First-principles data

When tetragonal PbTiO3:N (N_O at a head-to-tail 90° DW, wall plane (101)) (charge state -1, defect at fractional coordinates (0, 0.5, 0.5) of the nonpolar parent cell, one defect per 89 Å² of domain wall) is calculated with LDA on r2SCAN+rVV10 geometries (remark: not checked against measurements; the periodic cell distorts the wall's potential step; uncorrected for its images' field, which can attract the wall), the defect binding energy at the domain wall, where positive values favour binding is 0.093 eV and the defect energy offset between the two domains, magnitude is 0.074 eV.

We ran PBEsol on r2SCAN+rVV10 geometries on Al in place of Zr at the 180° domain wall on (100) in polar orthorhombic (Pca21) ZrO2 (with the tetragonal pattern kept and the polar layers in register, charge -1, defect at (0, 0, 0) of the non-polar parent's cell, one defect per 51 Å² of wall) (remark: not checked against measurements; the fixed cell favours places midway through a step; the wall is held partway through a step, so it depends on the defects' spacing; uncorrected for its images' field, which can attract the wall) and found that its defect binding energy at the domain wall, where positive values favour binding is 0.096 eV.

We ran r2SCAN on r2SCAN+rVV10 geometries on W in place of Ti at the head-to-tail 90° domain wall on (101) in tetragonal PbTiO3 (charge +2, defect at (0.5, 0.5, 0.5) of the non-polar parent's cell, one defect per 89 Å² of wall) (remark: not checked against measurements; the periodic cell distorts the wall's potential step; uncorrected for its images' field, which can attract the wall) and found that its defect binding energy at the domain wall, where positive values favour binding is 0.108 eV and its defect energy offset between the two domains, magnitude is 0.000 eV.